Simulation summary

rhombohedral BaTiO3 (space group R3m), vanadium (V, which isn't a vacancy) on Ti's site
functional: DD-RSH-CAM
distance between V and its nearest neighbor O in the -3 charge state: 2.13 Å
magnitude of the V displacement from its lattice site for defect charge -3: 0.15 Å

zero-bias MIM junction of FE Hf0.5Zr0.5O2(111) (Pca2_1) with Ru(0001) on both sides, 6 cation planes thick, ordered alloy, hcp Ru strained to fit the film, abrupt single-domain model, polarization counted from cubic fluorite, with V in place of all the outermost cations and 1/2 O added for each outermost cation at its top interface, polarized toward the top interface, at the interface that the polarization points away from
functional: r²SCAN+rVV10
remark: not checked against measurements; the film became distorted at an interface
density of atomic contacts across the interface between film-side O and electrode-side Ru: 11.0 per nm²
shortest O(film)–Ru(electrode) distance: 1.97 Å
⟨d⟩ of O(film)–Ru(electrode) contacts: 2.17 Å
density of atomic contacts across the interface between film-side Zr and electrode-side Ru: 17.7 per nm²
shortest Zr(film)–Ru(electrode) distance: 2.98 Å
⟨d⟩ of Zr(film)–Ru(electrode) contacts: 3.46 Å

Ge(111) surface with each topmost Ge atom bonded to one H atom, etch step (*Ge)3GeH + N2O(g) → (*Ge)2GeH-O-*Ge + N2(g) (N2O inserting O into the Ge-Ge back bond), 1.25 nm² supercell
functional: HSE06-D3(BJ)//r²SCAN+rVV10
remark: not checked against measurements
energy of adsorption before reaction (negative = favourable): -0.16 eV
ΣE(isolated products) − ΣE(isolated reactants): -2.11 eV
energy of reaction from infinitely separated reactants to surface-bound products prior to desorption: -2.23 eV
desorption energy E_des of the volatile product: 0.12 eV

gas-phase oxidative addition Cu(hfac) + CH3OH → CuH(CH3O)(hfac), hfac: hexafluoroacetylacetonate
functional: ωB97M-V//ωB97X-D3(BJ)
Eckart tunneling correction factor for the highest transition state at 100 °C: 1
Eckart tunneling correction factor for the highest transition state at 200 °C: 1
Eckart tunneling correction factor for the highest transition state at 300 °C: 1
Eckart tunneling correction factor for the highest transition state at 400 °C: 1